DFT results

## Zr3FeSi3 (C2/m)
HSE06 results
DOS within ~0.4 eV of EF: 0.312 states/eV per atom

## In2HfSiO7 (Cm)
SevenNet-l3i5+D3(BJ) (machine-learned potential) results
formation energy: -2.4 eV atom⁻¹

## AgInSn (F-43m), Ga_In, substitution level 1/8
MS-PBEl results
remark: doubtful
DOS within ~0.4 eV of EF: 0.327 states/eV per atom

## Ag8Sn3 (C2/m), (100) surface plane, 13.6 Å thick layer
r²SCAN results
γ_surf: 0.8 J/m²

## Fe3Ni2 (Pmna), (100) surface plane, 8.0 Å thick layer
r²SCAN+rVV10 results
workfunction: 4.9 eV

## BaPtZn3 (I4mm), v_Zn^{×} (5-fold site), calculated in a cell of 25 atoms
HSE06 results
DOS within ~0.4 eV of EF: 0.411 states/eV per atom

## scandium carbide (Sc4C3) (I-43d, No. 220), Sc-site Na, 1 in every 16 substituted
PET-MAD-S 1.6 (machine-learned potential) results
energy of substitution: 3.8 eV

## Y5GeTe4 (I4/m)
HSE06 results
DOS within ~0.2 eV of EF: 0.440 states/eV per atom